First-principles data

When F bound to the Al vacancy in Ru₂Al₃ (I4/mmm, #139) (most stable of the nonequivalent Al vacancy sites, F with 4 Al and 1 Ru neighbors) is calculated with r2SCAN, the energy quantum of the softest of the three localised fluorine vibrations with the host held fixed is 18 meV, the F vibrational energy ħω (middle of three modes, frozen host lattice) is 23 meV and the highest vibrational mode energy ħω of F (host atoms fixed) is 37 meV.